At the PBEsol level, the (112̄0) face of AgAl₂Ni (R3̄m, rhombohedral) (thickness t = 8.4 Å) shows an E_surf of 1.44 J/m^2.
At the r2SCAN level, Cd₃S₂Te (C2/m, monoclinic) shows a V/N of 23.1 Å^3/atom.
According to optB88-vdW, AuTl₂ (I4/mcm, tetragonal) (remark: doubtful: it includes the strain energy of another functional's geometry) has a ΔEf of -0.01 eV per atom.
According to PBEsol, Al6Sb2PAs3 (P31m) has a V/N of 24.4 Å^3/atom.